Computed values

HSE06 predicts that an interstitial iridium atom in hexagonal gallium mononitride (charge 0, spin 1/2, about Cs symmetry, nucleus: Ga with 4 N at 1.88 to 1.96 Å, 3.63 Å from the atom with the most spin, mean of 2 alike) has a quadrupole coupling eQVzz/h of ⁶⁹Ga of -10.4 MHz, a field-gradient asymmetry η of 0.61, a net spin on the atom (in its Voronoi cell) of 0.007 electrons, a net p spin on the atom (in its PAW sphere) of 0.001 electrons and a net d spin on the atom (in its PAW sphere) of 0.004 electrons.

r²SCAN-D4/SMD//B3LYP-D4 with no outer waters predicts that the aqueous conversion of [TeO(C3H3O4)2(OH)3]⁻ (octahedral, singlet, ligand bound by 2 carboxyl O, protonated at carboxyl O ×2) to [Te(C3H2O4)(C3H3O4)(OH)4]⁻ (octahedral, singlet, ligand bound by 2 carboxyl O, protonated at carboxyl O) (balanced by liquid water; ligand, in any protonation state: malonate) (remark: not checked against measurements) has a standard Gibbs energy change at 25 °C of 12.1 kJ/mol.

r²SCAN+rVV10//rev-vdW-DF2 gives CH$_3$O adsorbed on the Rh(211) surface precovered with 2.8 × 10^14 CH$_2$CHCH$_2$/cm² (supercell area of 1.07 nm²) (remark: the same calculation in rev-vdW-DF2 missed its lab check on clean surfaces; the slab's lower magnetic state isn't used) a formation energy (against CH4(g), H2O(g) and H2(g)) of 0.73 eV and a change in adsorption energy from the clean surface (positive if weaker) of 0.35 eV.

r2SCAN gives (Ge, Ti)-codoped t-ZrO$_2$ (P42/nmc) with dopants on 6.25% and 6.25% of cation sites, respectively (no applied stress, one SQS realization with cell contents Zr$_{28}$Ge$_2$Ti$_2$O$_{64}$) (remark: not checked against measurements) a shortest edge of the pseudocubic cell of 5.056 Å, a middle edge of the pseudocubic cell of 5.069 Å and a longest edge of the pseudocubic cell of 5.257 Å.